| Crystal | System | Theory | Remark | Length of the shortest nickel–aluminum bond [Å] | d$_{max}$(Ni–Al) [Å] | Smallest bonded Ni–Ni distance [Å] | Largest bond length d(Ni–Ni) [Å] | Substrate–adsorbate bond distance d(Ni–Cl) [Å] |
|---|---|---|---|---|---|---|---|---|
| bare NiAl(110) | surface Ni atom (bonded to 6 Al and 4 Ni, and to Cl of the adsorbate; 0.1 Å below the adsorbate-free surface's top heavy atom) beside reacted GaCl3 (split into Cl2Ga (on Al and Ni) and Cl (on Al and Ni)), coverage 1.08 per nm² | r2SCAN+rVV10 | other products may be lower | 2.37 | 2.61 | 2.79 | 3.00 | 2.45 |